Simulation summary

| Crystal | Symmetry | Theory | D_calc [g/cc] | Decomposition energy ΔEd (compound minus competing phases) [meV atom⁻¹] | Cohesive energy per atom [eV/atom] | DOS at EF [per eV per atom] |
|---|---|---|---|---|---|---|
| AuSbO | C2/c | r²SCAN+rVV10 | 9.92 | 292 | 3.67 | 0.18 |